{"compound": "ZnTe", "space_group": "P6422", "method": "r²SCAN", "energy of formation [eV/atom]": -0.41, "measured": "ZnTe (F-43m): formation enthalpy = -30 kcal/mol (298 K)"}
{"compound": "Sc2Co3Ir3B4", "space_group": "Cmmm", "method": "AM05", "energy of formation [eV/atom]": -0.60}
{"compound": "Ta2WReP4", "space_group": "P-6m2", "method": "SevenNet-l3i5 (machine-learned potential)", "energy of formation [eV/atom]": -0.65}
{"compound": "Ag1 Au1 Ba1 Ge1 Sn1", "space_group": "C2, No. 5", "method": "PET-OMAD-S (machine-learned potential)", "energy of formation [eV/atom]": -0.47}
{"compound": "Ba1 Sc1 Zn1", "space_group": "P4/mmm, No. 123", "method": "r2SCAN+SOC", "energy of formation [eV/atom]": 0.03}
{"compound": "C3 Hf1 Ta1 V1", "space_group": "P-3m1, No. 164", "method": "PET-OMAD-S (machine-learned potential)", "energy of formation [eV/atom]": -0.73}
{"compound": "ordered Ta₁.₂₅Nb₀.₇₅Pt", "space_group": "I4mm, No. 107", "method": "r2SCAN+SOC", "energy of formation [eV/atom]": -0.46}
{"compound": "Al2B2AsP3", "space_group": "Pm", "method": "r²SCAN", "energy of formation [eV/atom]": -0.32}